{"formula": "MgZnGa4O8", "sg": "F-43m, no. 216", "case": "-1.2% biaxial strain in the (110) plane", "xc": "GFN1-xTB (tight binding)", "total energy per atom referenced to zero strain [meV atom⁻¹]": 1.782, "average of the two in-plane principal stresses (tension taken as positive) [GPa]": -2.145}
{"formula": "silica", "sg": "P1, no. 1", "case": "-3.6% biaxial strain in the (001) plane", "xc": "Vashishta (force field)", "total energy per atom referenced to zero strain [meV atom⁻¹]": 7.299, "average of the two in-plane principal stresses (tension taken as positive) [GPa]": -1.990}
{"formula": "Sr2BiTaO6", "sg": "Amm2, no. 38", "case": "+1.5% shear strain between [001] and [100]", "xc": "DFT-LDA", "total energy per atom referenced to zero strain [meV atom⁻¹]": 0.159, "shear stress [GPa]": 0.139}
{"formula": "YScInN3", "sg": "Cm", "case": "+3% shear strain between [001] and [010]", "xc": "PET-OMat-S (machine-learned potential)", "total energy per atom referenced to zero strain [meV atom⁻¹]": 3.981, "shear stress [GPa]": 3.209}
{"formula": "aluminum thiophosphate", "sg": "I222, no. 23", "case": "+2.4% biaxial strain in the (001) plane, other dimensions held", "xc": "r²SCAN+D3(BJ)", "total energy per atom referenced to zero strain [meV atom⁻¹]": 5.931, "average of the two in-plane principal stresses (tension taken as positive) [GPa]": 1.674}
{"formula": "ScHf2Nb", "sg": "Pmm2, no. 25", "case": "+1.5% biaxial strain in the (001) plane, other dimensions held", "xc": "MACE-MPA-0 (machine-learned potential)", "total energy per atom referenced to zero strain [meV atom⁻¹]": 7.483, "average of the two in-plane principal stresses (tension taken as positive) [GPa]": 3.569}
{"formula": "GaAl2BP4", "sg": "Pm", "case": "-1% biaxial strain in the (001) plane", "xc": "GFN1-xTB (tight binding)", "total energy per atom referenced to zero strain [meV atom⁻¹]": 1.529, "average of the two in-plane principal stresses (tension taken as positive) [GPa]": -1.294}
{"formula": "WMoS3Te", "sg": "P3m1, no. 156", "case": "-1.5% biaxial strain in the (0001) plane", "xc": "PET-OMAD-S+D3(BJ) (machine-learned potential)", "total energy per atom referenced to zero strain [meV atom⁻¹]": 6.852, "average of the two in-plane principal stresses (tension taken as positive) [GPa]": -4.172}
{"formula": "molybdenum ditelluride", "case": "2D slab, +6% biaxial strain in its plane", "xc": "PET-OMat-S (machine-learned potential)", "total energy per atom referenced to zero strain [meV atom⁻¹]": 74.24, "mean in-plane stress (σ_xx + σ_yy)/2 (negative in compression) [N/m]": 4.664}
{"formula": "PbBi", "sg": "P4/mmm", "case": "-3% biaxial strain in the (110) plane", "xc": "GGA-PBEsol", "remark": "doubtful", "total energy per atom referenced to zero strain [meV atom⁻¹]": 4.599}
{"formula": "Mn3Fe2Ni5", "sg": "P4/mmm", "case": "-0.75% biaxial strain in the (001) plane", "xc": "PET-OMat-S (machine-learned potential)", "total energy per atom referenced to zero strain [meV atom⁻¹]": 0.796, "average of the two in-plane principal stresses (tension taken as positive) [GPa]": -1.364}
{"formula": "Bi3SbTe6", "sg": "Pm, no. 6", "case": "+3% biaxial strain in the (001) plane", "xc": "MACE-MPA-0+D3(BJ) (machine-learned potential)", "total energy per atom referenced to zero strain [meV atom⁻¹]": 9.234, "average of the two in-plane principal stresses (tension taken as positive) [GPa]": 1.412}
{"formula": "WSSe", "sg": "R3m, no. 160", "case": "+1.5% biaxial strain in the (0001) plane", "xc": "PBE+D3(BJ)", "total energy per atom referenced to zero strain [meV atom⁻¹]": 6.525, "average of the two in-plane principal stresses (tension taken as positive) [GPa]": 3.772}
{"formula": "hafnium silicon telluride", "case": "2D slab, +0.5% biaxial strain in its plane", "xc": "GGA-PBEsol", "total energy per atom referenced to zero strain [meV atom⁻¹]": 0.647, "mean in-plane stress (σ_xx + σ_yy)/2 (negative in compression) [N/m]": 1.039}
{"formula": "Y2SSe2", "sg": "P-6m2, no. 187", "case": "-1% biaxial strain in the (0001) plane", "xc": "SCAN", "total energy per atom referenced to zero strain [meV atom⁻¹]": 3.333, "average of the two in-plane principal stresses (tension taken as positive) [GPa]": -1.773}
{"formula": "MgZn3O4", "sg": "P3m1, no. 156", "case": "-3.6% biaxial strain in the (0001) plane, other dimensions held", "xc": "rigid-ion Morse (force field)", "total energy per atom referenced to zero strain [meV atom⁻¹]": 35.10, "average of the two in-plane principal stresses (tension taken as positive) [GPa]": -14.49}
{"formula": "Mg3Au", "sg": "P63/mmc, no. 194", "case": "-0.8% biaxial strain in the (0001) plane", "xc": "EAM (force field)", "total energy per atom referenced to zero strain [meV atom⁻¹]": 1.124, "average of the two in-plane principal stresses (tension taken as positive) [GPa]": -1.013}
{"formula": "FeAl2F9", "sg": "P-3m1, no. 164", "case": "+2% biaxial strain in the (0001) plane", "xc": "GGA-PBE", "remark": "doubtful", "total energy per atom referenced to zero strain [meV atom⁻¹]": 4.620}
{"formula": "GeSi3O8", "sg": "P-4", "case": "+1% uniaxial strain along [100]", "xc": "rigid-ion Morse (force field)", "remark": "doubtful", "total energy per atom referenced to zero strain [meV atom⁻¹]": 0.719, "stress along the uniaxial loading direction (positive for tension) [GPa]": 1.289}
{"formula": "BaSrHfTiO6", "sg": "Pmmm, no. 47", "case": "-1% biaxial strain in the (100) plane", "xc": "PET-OMAD-S (machine-learned potential)", "total energy per atom referenced to zero strain [meV atom⁻¹]": 3.094, "average of the two in-plane principal stresses (tension taken as positive) [GPa]": -3.875}
{"formula": "InGaScAlO6", "sg": "Cm, no. 8", "case": "+2.4% biaxial strain in the (001) plane", "xc": "MACE-MPA-0 (machine-learned potential)", "total energy per atom referenced to zero strain [meV atom⁻¹]": 11.95, "average of the two in-plane principal stresses (tension taken as positive) [GPa]": 6.300}
{"formula": "LaYAl2O6", "sg": "R32", "case": "+1% uniaxial strain along [0001]", "xc": "PET-MAD-S 1.6 (machine-learned potential)", "total energy per atom referenced to zero strain [meV atom⁻¹]": 1.159, "stress along the uniaxial loading direction (positive for tension) [GPa]": 3.508}
{"formula": "tantalum phosphide", "sg": "I41md, no. 109", "case": "+2.25% shear strain between [100] and [001]", "xc": "GGA-PBEsol", "total energy per atom referenced to zero strain [meV atom⁻¹]": 2.727, "shear stress [GPa]": 2.532}
{"formula": "Ga3AlP2As2", "sg": "Pmm2, no. 25", "case": "+2% uniaxial strain along [001]", "xc": "GFN1-xTB (tight binding)", "total energy per atom referenced to zero strain [meV atom⁻¹]": 1.725, "stress along the uniaxial loading direction (positive for tension) [GPa]": 1.264}
{"formula": "BaSrZn2O2S2", "sg": "Amm2, no. 38", "case": "-2.25% biaxial strain in the (001) plane, other dimensions held", "xc": "PET-OMat-S+D3(BJ) (machine-learned potential)", "total energy per atom referenced to zero strain [meV atom⁻¹]": 10.41, "average of the two in-plane principal stresses (tension taken as positive) [GPa]": -4.235}
{"formula": "CdZnSe2", "sg": "P-4m2, no. 115", "case": "+1% biaxial strain in the (001) plane", "xc": "Stillinger-Weber (force field)", "total energy per atom referenced to zero strain [meV atom⁻¹]": 1.614, "average of the two in-plane principal stresses (tension taken as positive) [GPa]": 1.016}
{"formula": "TiSn3S4Se4", "sg": "Cm, no. 8", "case": "+3% uniaxial strain along [100]", "xc": "r²SCAN", "total energy per atom referenced to zero strain [meV atom⁻¹]": 4.472, "stress along the uniaxial loading direction (positive for tension) [GPa]": 1.971}
{"formula": "W2GeSi3", "sg": "Amm2", "case": "+1.5% biaxial strain in the (100) plane", "xc": "PET-OMAD-S (machine-learned potential)", "total energy per atom referenced to zero strain [meV atom⁻¹]": 9.602, "average of the two in-plane principal stresses (tension taken as positive) [GPa]": 7.188}
{"formula": "hcp magnesium", "case": "-3.6% biaxial strain in the (11-20) plane", "xc": "MACE-MPA-0 (machine-learned potential)", "total energy per atom referenced to zero strain [meV atom⁻¹]": 12.10, "average of the two in-plane principal stresses (tension taken as positive) [GPa]": -2.196}
{"formula": "ZrTiSi2", "sg": "Pmn21", "case": "-4.5% uniaxial strain along [010]", "xc": "GGA-PBEsol", "total energy per atom referenced to zero strain [meV atom⁻¹]": 19.23, "stress along the uniaxial loading direction (positive for tension) [GPa]": -8.407}
{"formula": "Cu4InGa3O8", "sg": "C2/m, no. 12", "case": "+1.6% biaxial strain in the (001) plane", "xc": "MACE-MPA-0 (machine-learned potential)", "total energy per atom referenced to zero strain [meV atom⁻¹]": 4.003, "average of the two in-plane principal stresses (tension taken as positive) [GPa]": 3.281}
{"formula": "PbAlS2F", "sg": "P4/mmm, no. 123", "case": "+4.5% shear strain between [001] and [100]", "xc": "PBE+D3", "total energy per atom referenced to zero strain [meV atom⁻¹]": 6.092, "shear stress [GPa]": 2.443}